Formula & Space group & Case & Functional & Remark & Result \\
\hline
adsorbate-free Si(001)-(2×1) strained biaxially by +1.5% in the surface plane & - & neutral In atom on Si's site, in-plane supercell area 2.44 nm² & RPBE//r2SCAN+rVV10 & r2SCAN+rVV10 missed its lab check; a bare dimer is flat rather than buckled in some state; may include the trapping of the dopant's carrier; on this stretched face a flat dimer may be lower & segregation energy from the ninth atomic layer to the top atomic layer (negative if favourable) -1.63 eV; segregation energy from the ninth atomic layer to the third atomic layer (between the dimer rows) (negative if favourable) -0.58 eV; segregation energy from the ninth atomic layer to the fourth atomic layer (between the dimer rows) (negative if favourable) -0.39 eV; segregation energy from the ninth atomic layer to the sixth atomic layer (negative if favourable) 0.03 eV \\
the reaction Al(N(CH3)2)F* → AlF* + N(CH3)2* on Al-terminated D023-ZrAl3(110) & - & - & harmonic transition-state theory on r2SCAN+rVV10//rev-vdW-DF2 & the same calculation in rev-vdW-DF2 missed its lab check on barriers & log10 of the forward rate constant in s⁻¹ (200 °C) 3.5; log10 of the forward rate constant in s⁻¹ (300 °C) 5.3; log10 of the forward rate constant in s⁻¹ (400 °C) 6.5; log10 of the backward rate constant in s⁻¹ (300 °C, per site at unit coverages) 5.8 \\
CH₃O adsorbed on the (101̄5) surface of Ru precovered with 2.4 Me-amd per nm² & - & 1.69 nm² cell, Me-amd: N,N'-dimethylacetamidinate & rev-vdW-DF2 & this method missed its lab check on clean surfaces; the clean surface's cell may differ in width & change in adsorption energy from the clean surface (positive if weaker) 0.55 eV \\
OsAl & Pm3̄m, No. 221 & - & DFT (r2SCAN) & not checked against measurements & bulk ballistic conductance per area at 300 K (along [110]) 1.36 ×10¹⁵ S/m² \\
gas-phase protonolysis CpIn + PH₃ → In(PH₂) + CpH & - & - & transition-state theory with Eckart tunneling on r2SCAN-D4//ωB97X-D3(BJ) & the same calculation in ωB97M-V missed its lab check on rates & log10 of the rate constant in cm³ molecule⁻¹ s⁻¹ (100 °C, high-pressure limit) -28.4; log10 of the rate constant in cm³ molecule⁻¹ s⁻¹ (200 °C, high-pressure limit) -25.1; log10 of the rate constant in cm³ molecule⁻¹ s⁻¹ (300 °C, high-pressure limit) -22.9; log10 of the rate constant in cm³ molecule⁻¹ s⁻¹ (400 °C, high-pressure limit) -21.3 \\
amorphous In-Ga-O with In:Ga = 1:2 & - & O atom (neighbours In at 2.11 Å (which has 6 O), In at 2.20 Å (5 O), In at 2.24 Å (5 O), In at 2.29 Å (6 O)), quenched sample no. 2, free of defects, convolved with a 1 eV broadening function, energies calibrated on the observed peak of ZnO & LAK with a full core hole on r2SCAN geometries & not checked against measurements; a learned potential made the glass & peak cross-section of the O K-edge absorption (1st of 4 peaks) 0.98 Mb; peak cross-section of the O K-edge absorption (2nd of 4 peaks) 0.68 Mb; peak cross-section of the O K-edge absorption (3rd of 4 peaks) 0.72 Mb; peak cross-section of the O K-edge absorption (4th of 4 peaks) 0.39 Mb \\
wet-chemical oxidation of silicon by an aqueous HCl/H₂O₂ mixture as modeled at the Si-Si bond of the Si(SiH₃)₃-SiH₃ cluster & - & one-step oxidation mechanism, with 3 additional explicit waters, etchant as a preformed complex at 1 M & r2SCAN-D4/SMD//B3LYP-D4 & this method missed its lab check; the change with temperature is unreliable; another saddle is lower in this method & log10 of the Eyring rate per bond in s⁻¹ (80 °C, 1 mol/L of preassociated etchant) -2.9 \\
Y_Ti in a-Ti₄₇N₃₃O₂₀ & - & mean of the per-site values & DFT (r2SCAN) & not checked against measurements; a learned potential made the glass & substitution energy (against bulk Y and bulk Ti) 0.73 eV \\